DFT results

tetragonal GaTi8N4 (space group I4/m), P_i by DFT-r2SCAN -> volume that one added P atom takes up 12.3 Å³, change of the cell's net moment with one P atom added 0.00 μB